Simulation summary

formula, system, functional, remark, result
"Si(111), with one H on each top Si atom", "etch step (*Si)GeH3 + H2O(g) → *SiH + GeH3(OH)(g) (H2O breaking the last Ge-Si back bond), 1.15 nm² cell", HSE06-D3(BJ)//r²SCAN+rVV10, "its k-points omit Γ, so the gap may be too wide", "computed electronic gap of the starting thin slab model, counting surface states 1.85 eV; E_HOMO (slab, before reaction, vs. vacuum) -5.29 eV; slab LUMO energy vs. vacuum before the reaction step -3.43 eV; computed transition-state bandgap of the thin slab with surface states 1.85 eV; computed thin-slab E_gap incl. surface states after reaction and desorption of any volatile product 1.85 eV; highest occupied eigenvalue of the reacted slab, referenced to the vacuum level, with no gas-phase products present -5.30 eV"
hydroxylated (101) face of α-cristobalite (SiO₂) bearing 4.9 Q³ silanols per nm², "etch step (*O)2Si(OH)2 + HCOOH(g) → (*O)Si(OCHO)(OH)2 + *OH (HCOOH breaking the Si-O back bond; once the site has reacted with 1 H2O), 1.63 nm² cell", HSE06-D3(BJ)//r²SCAN+rVV10, -, "computed electronic gap of the starting thin slab model, counting surface states 7.73 eV; E_HOMO (slab, before reaction, vs. vacuum) -9.36 eV; slab LUMO energy vs. vacuum before the reaction step -1.63 eV; computed transition-state bandgap of the thin slab with surface states 6.65 eV; computed electronic band gap of the product-adsorbed thin slab, with surface states included 7.32 eV"
amorphous Si3N4 with 4.3 F and 4.3 NH per nm², "etch step (*N)2SiF2 + COF2(g) → (*N)SiF3 + *N(COF) (COF2 breaking the Si-N back bond; once the site has reacted with 1 HF), at the Si that starts bonded to F at 1.58, F at 1.58, N at 1.72 and N at 1.74 Å, whose 1.72 Å bond breaks, 1.16 nm² cell", HSE06-D3(BJ)//r²SCAN+rVV10, "one patch of a glass that a learned potential made; one site of one small amorphous model; the surface is metastable, as it has a lower form", "computed electronic gap of the starting thin slab model, counting surface states 5.04 eV; E_HOMO (slab, before reaction, vs. vacuum) -6.97 eV; slab LUMO energy vs. vacuum before the reaction step -1.93 eV"
"Si0.5Ge0.5(100)-(2×1), with one H on each dimer atom", "etch step (*Si)SiH3 + H(g) → *Si• + SiH4(g) (H• breaking the last Si-Si back bond; once the site has reacted with 2 H2), at a site with one Si that starts bonded to H at 1.48, H at 1.49, H at 1.49 and Si at 2.35 Å, whose 2.35 Å bond breaks, 1.22 nm² cell", HSE06-D3(BJ)//r²SCAN+rVV10, "its k-points omit Γ, so the gap may be too wide; one random arrangement of the alloy", "computed electronic gap of the starting thin slab model, counting surface states 2.21 eV; E_HOMO (slab, before reaction, vs. vacuum) -5.30 eV; slab LUMO energy vs. vacuum before the reaction step -3.10 eV"